Calculated properties

MgLa2Ir3Ge4 (C222, orthorhombic), substitutional Sb impurity at the Ge site (SbGe) (site 1 of 3), site fraction 1/12 by HSE -> density of states within about 0.4 eV of the Fermi level 0.423 states/eV per atom
TiPt2SSe5 (P3m1, trigonal) by GFN1-xTB (tight binding) (remark: doubtful: it relaxed to a cell whose proportions differ from the given one's by over 8%) -> density of states within about 0.4 eV of the Fermi level 0.997 states/eV per atom
Pt2Al3 (P-3m1, trigonal) by r²SCAN+rVV10 -> density of states within about 0.4 eV of the Fermi level 0.176 states/eV per atom
Mn2AlSi (P4/mmm, tetragonal), substitutional As impurity at the Si site (AsSi), site fraction 1/8 by GGA-PBEsol -> density of states within about 0.4 eV of the Fermi level 0.933 states/eV per atom, spin polarisation near the Fermi level -55.87 %, net spin moment of the cell 18.96 μB, largest spin moment on one atom 1.211 μB